DFT results

formula	space group	case	method	remark	result	observed
Ni6SbTe2	I4mm, No. 107	-	HSE06 hybrid DFT	-	D(E) averaged from about 0.4 eV below to about 0.4 eV above EF 0.412 states/eV per atom	-
Au6GeBi2	P-3m1, No. 164	-	SCAN+rVV10	-	calculated bandgap 0.00 eV	-
ordered ZrIn0.5Al0.5(110) surface	P4/mmm, No. 123	4.3 Å film	r2SCAN+rVV10	-	surface energy 1.66 J/m2	-
Hg2GeTe4	I-4, No. 82	In(Hg) center (site 1 of 2), 1 in 10	r2SCAN meta-GGA	-	unit-cell edge length a 6.197 Å; c-axis lattice parameter 12.30 Å; ⟨dNN⟩ (dopant site, 4-fold coordination) 2.860 Å; volume change per atom 0.476 %	-
MoIr(110) surface	P4/mmm, No. 123	7.7 Å film	HSE06 hybrid DFT	-	calculated bandgap 0.00 eV	bulk MoIr (Pmma): band gap 0 eV (a metal, no gap)
zirconium disilicide	P2_1/m, No. 11	-	HISS	-	calculated bandgap 0.00 eV	ZrSi2 (phase not stated): band gap 0 eV (metallic, no gap)
LaGaSe2	C2, No. 5	neutral V(La) center, 32-atom cell, from the pure elements	HSE06 hybrid DFT	doubtful: it includes the strain energy of another functional's geometry	energy of formation 5.99 eV	-
IrRhCoCu(11-20) surface	P3m1, No. 156	7.9 Å film	DFT (PBEsol)	-	average distance from each atom to its closest neighbor 2.473 Å; z_max − z_min of the slab's atomic positions 6.487 Å; minimum nearest-neighbour distance 2.413 Å	-
SrInAlTe4	P4/nbm, No. 125	-	HSE06 hybrid DFT	-	mean atomic volume 35.5 Å³ per atom	-
Hf3ZrC4	P4/mmm	(110) surface, 4.6 Å film	HISS	-	calculated bandgap 0.00 eV	-
PbNbO3	Pm-3m, No. 221	-	OFR2	-	D(E) averaged from about 0.4 eV below to about 0.4 eV above EF 0.404 states/eV per atom	-
YZr2Ga	Cmcm	(110) surface, 8.3 Å film	DFT (PBEsol)	-	work function Φ 3.22 eV	-
alpha-tungsten diphosphide	-	Sc(W) center, 25% Sc	HSE06 hybrid DFT	doubtful: the average over energy may be far from the value at the Fermi level itself, and can even change the other way	D(E) averaged from about 0.4 eV below to about 0.4 eV above EF 0.229 states/eV per atom	-
PtV2Se6	C2/m	neutral V interstitial, 27-atom cell	r2SCAN+D3(BJ)	-	D(E) averaged from about 0.4 eV below to about 0.4 eV above EF 0.361 states/eV per atom; spin polarization P close to the Fermi level 71.29 %; M_tot per cell 11.09 Bohr magnetons; largest local spin magnetic moment μ_spin 1.929 Bohr magnetons	-
Sr3ScRhO6	R-3c, No. 167	Pd(Rh) center, 1 in 4	HSE06 hybrid DFT	doubtful	calculated largest eigenvalue gap in the neighborhood of the Fermi level 1.530 eV	-
Sc4FeCo3	-	film, in (100) orientation,, about 9 Å thick ({110} on the underlying cubic axes), with Ir for the outermost Co	HSE06 hybrid DFT	-	D(E) averaged from about 0.2 eV below to about 0.2 eV above EF 0.463 states/eV per atom; spin polarization P close to the Fermi level -21.48 %; largest local spin magnetic moment μ_spin 2.606 Bohr magnetons	-
CdHgZnSe3	Cm	(010) surface, 6.3 Å film	DFT (PBEsol)	-	ionization energy 5.51 eV	-
CuCdAlTe3(010) surface	Cm, No. 8	8.7 Å film	HSE06 hybrid DFT	-	surface energy 0.28 J/m2	-
In9GaSnPb	Pmm2, No. 25	-	r2SCAN meta-GGA	doubtful: the k-mesh, or the interpolation on it, may be too coarse	D(E) averaged from about 0.4 eV below to about 0.4 eV above EF 0.389 states/eV per atom	-
CaPdIn	P31m, No. 157	Au(Pd) center (next to 3 Ca and 6 In), 1 in 9	r2SCAN+SOC	-	D(E) averaged from about 0.4 eV below to about 0.4 eV above EF 0.464 states/eV per atom	-
RuRh2Pd	P4/mmm	(110) surface, 5.7 Å film	r2SCAN+SOC	-	surface energy 2.51 J/m2	-
V2GaC	P63/mmc	-	r2SCAN meta-GGA	-	D(E) averaged from about 0.2 eV below to about 0.2 eV above EF 0.568 states/eV per atom	-
Fe13Ge3	Pm-3m, No. 221	Mo(Fe) center (site 1 of 4), 1 in 26	DFT (PBEsol)	-	unit-cell edge length a 5.641 Å; ⟨dNN⟩ (dopant site, 8-fold coordination) 2.478 Å; volume change per atom 0.796 %	-
SiO2	C2	V substituting for Si (site 4 of 4), 5% V	r2SCAN meta-GGA	-	calculated largest eigenvalue gap in the neighborhood of the Fermi level 2.889 eV; calculated highest occupied to lowest unoccupied eigenvalue gap 0.867 eV	undoped SiO2 (α-quartz, P3121): band gap 8.9 eV
Ba5SrTi4O14	Amm2	-	evGW0@PBEsol	-	calculated bandgap 4.20 eV	-
MgAl2Se2Te2	C2, No. 5	-	PET-OMat-S+D3(BJ) (machine-learned potential)	-	heat of formation -0.72 eV per atom	-
Ga7N3Sb3As	P1, No. 1	-	DFT (PBEsol)	-	D(E) averaged from about 0.4 eV below to about 0.4 eV above EF 0.132 states/eV per atom; ΔE_mix vs. R3 Ga7N3As4 and R3 Ga7N3Sb4 11.76 meV atom⁻¹	-
gasparite-(La) (lanthanum orthoarsenate)	-	neutral V(As) center, 24-atom cell, from the pure elements	DFT (PBEsol)	-	energy of formation 7.16 eV	-
CaAgO2	C2/m	-	r2SCAN meta-GGA	-	mass density 5.561 g/cc; average distance from each atom to its closest neighbor 2.163 Å; unit-cell edge length a 6.832 Å; lattice constant b 9.229 Å; c-axis lattice parameter 3.409 Å; conventional unit cell angle β 91.35 deg	-
B2CSe	I-42d	-	r2SCAN meta-GGA	-	mean atomic volume 9.9 Å³ per atom	-
Ta3WSe8	Cm, No. 8	neutral V(Se) center (site 4 of 8), 36-atom cell	r2SCAN+D3(BJ)	-	average displacement of first-nearest-neighbor atoms away from the defect site 0.257 Å; displacement d_max of the most displaced host atom 0.627 Å	-
Pd8Au	I4/mmm, No. 139	-	PET-MAD-S 1.6 (machine-learned potential)	-	mean atomic volume 15.3 Å³ per atom	-